Calculated properties

Calculations on ordered Ta$_{0.25}$Nb$_{0.75}$C (Cmmm, #65) with DFT (r2SCAN) (remark: metallic, and in good metals electrons carry most of the heat) yield an electronic thermal conductivity by Wiedemann Franz at 300 K of 30 W/(m K), a bulk over shear modulus of 1.45, a longitudinal sound speed of 8.07 km/s, a transverse sound speed of 4.83 km/s, a mean sound speed of 5.35 km/s, a Debye temperature of 711 K and a minimum lattice thermal conductivity of 2.0 W/(m K).
Calculations on HoRhIn$_5$ (P4/mmm, #123) with DFT (r2SCAN) (remark: metallic, and in good metals electrons carry most of the heat) yield an electronic thermal conductivity by Wiedemann Franz at 300 K of 51 W/(m K), a bulk over shear modulus of 2.08, a longitudinal sound speed of 3.87 km/s, a transverse sound speed of 2.10 km/s, a mean sound speed of 2.34 km/s, a Debye temperature of 246 K and a minimum lattice thermal conductivity of 0.56 W/(m K).
With DFT (r2SCAN), we obtain for Ir$_2$ZnAl (Fm-3m, #225) (remark: metallic, and in good metals electrons carry most of the heat) an electronic thermal conductivity by Wiedemann Franz at 300 K of 280 W/(m K), a bulk over shear modulus of 1.97, a longitudinal sound speed of 5.28 km/s, a transverse sound speed of 2.91 km/s, a mean sound speed of 3.24 km/s, a Debye temperature of 406 K and a minimum lattice thermal conductivity of 1.1 W/(m K).
Calculations on Ti2AlN (P63/mmc) with DFT (r2SCAN) (remark: metallic, and in good metals electrons carry most of the heat) yield an electronic thermal conductivity by Wiedemann Franz at 300 K of 41 W/(m K), a bulk over shear modulus of 1.29, a longitudinal sound speed of 8.86 km/s, a transverse sound speed of 5.47 km/s, a mean sound speed of 6.04 km/s, a Debye temperature of 763 K and a minimum lattice thermal conductivity of 2.0 W/(m K). Experiment gives Ti2AlN (P63/mmc) a longitudinal speed of sound of 8553 m/s (211 MAX phase), a transverse speed of sound of 5328 m/s (211 MAX phase) and a Debye temperature of 692 K (211 MAX phase, calorimetric).